## gaseous SiMe3(NHMe), name: trimethyl(methylamino)silane
G0W0@ωB97X-D3(BJ)//ωB97X-D3(BJ) results
binding energy of occupied level 1 (counted from the highest, with levels of like energy grouped): 8.8 eV
binding energy of occupied level 2 (counted from the highest, with levels of like energy grouped): 10.9 eV
binding energy of occupied level 3 (counted from the highest, with levels of like energy grouped): 12.1 eV
binding energy of occupied level 4 (counted from the highest, with levels of like energy grouped): 13.6 eV
binding energy of occupied level 5 (counted from the highest, with levels of like energy grouped): 13.8 eV
binding energy of occupied level 6 (counted from the highest, with levels of like energy grouped): 14.3 eV

## Ge (germanium), Ga–vacancy pair (Ga(Ge)–V(Ge)), at the measured lattice, charge -2, spin 1/2, about Cs symmetry, nucleus: Ge with 4 Ge at 2.45 Å, 4.29 Å from the atom with the most spin, mean of 2 alike
DD-PBE0 on HSE06 geometries results
remark: probably depends on the cell's size; sensitive to the k-mesh; the isotropic part lacks core polarization
isotropic ⁷³Ge hyperfine coupling a: -3.70 MHz
axial ⁷³Ge hyperfine coupling b (A∥ = a + 2b): -1.07 MHz

## GaSb (F-43m) at a substitutional Te doping level of 5.5×10²⁰ cm⁻³ (Sb-site dopant fraction x = 3.12%), neutral dopant repeated periodically, cell clamped at the dopant-free r2SCAN+rVV10 lattice, SO coupling ignored
DFT-r2SCAN results
remark: not checked against measurements; the sampled k-points may miss some valleys
Fermi level above the conduction band edge (undoped host with as many electrons in jellium): 0.539 eV

## C (carbon) (space group Fd-3m), As_C at the ISF on the (111) plane, q = 0, including its carrier, as in heavily doped material
HSE06 on r2SCAN geometries (VASP) results
remark: not checked against measurements; the cell has little or no gap
segregation energy (on the site nearest the fault plane, negative if bound): -0.241 eV

## monoclinic HfO2 (space group P21/c), Si on Hf's site next to interstitial Li, charge -1, atom: O with 1 Si at 1.71 Å and 2 Hf at 2.06 to 2.12 Å, 1.7 Å from the defect
PBEsol ΔSCF on r2SCAN geometries results
remark: such values missed their lab check
core-level O 1s binding-energy shift (relative to the same site in the perfect crystal): 0.36 eV
core-level O 1s binding-energy shift (relative to the mean over O's sites in the perfect crystal): 0.12 eV

## 3C-SiC (F-43m) with Mn on 3.12% of the C sites (1.5×10²¹ cm⁻³), periodic array of neutral dopants, at the undoped r2SCAN lattice, site symmetry m, no spin-orbit coupling
TASK on r2SCAN geometries results
remark: not checked against measurements; another form is close in energy, and other methods may prefer it
theoretical mean energy of the second-lowest minority-spin impurity band in the gap (above the valence band edge): 1.46 eV
theoretical bottom of the second-lowest minority-spin impurity band in the gap (above the valence band edge): 1.30 eV
theoretical top of the second-lowest minority-spin impurity band in the gap (above the valence band edge): 1.52 eV
filling of the second-lowest minority-spin impurity band in the gap: 100 %
share on Mn of the second-lowest minority-spin impurity band in the gap: 60 %
share on Mn's neighbors of the second-lowest minority-spin impurity band in the gap: 14 %

## oxygen interstitial close to the amorphous Al2O3/amorphous InGa3Zn2O8 interface, in a-InGa3Zn2O8, 0.8 Å from interface 1, nearest neighbours 1 O + 1 Zn (q = +1) and 1 Al + 1 Ga + 1 Zn (q = -2)
DFT-HSE06 results
remark: one site in one model; a metastable level; the glass itself may hold the carrier; includes a wider rearrangement of the stack; the defect moves or rebonds away from this site; its depth differs with its charge; this method missed its lab check; includes rebonding
mass-weighted displacement ΔQ between the charge states (0/-1): 8.8 amu^½ Å

## amorphous SiO2 (4.1 OH/nm²), etch step (*O)3Si(OH) + HF(g) + HF(g) → (*O)3SiF + HF(g) + H2O(g) (HF replacing OH, with a second HF as the proton's relay), starting geometry around one Si atom: Si-O bonds of 1.59, 1.61, 1.64 and 1.65 Å, in a cell of 1.45 nm²
r2SCAN+rVV10 results
remark: this method missed its lab check on barriers; one patch of a glass that a learned potential made; one site of one small amorphous model; the surface is metastable, as it has a lower form
activation barrier (from the adsorbed state): 1.16 eV
transition-state energy (relative to the separated reactants): -0.31 eV
reverse barrier (from the adsorbed products): 0.69 eV
overall barrier (largest rise from any state to a later one, desorption included): 1.30 eV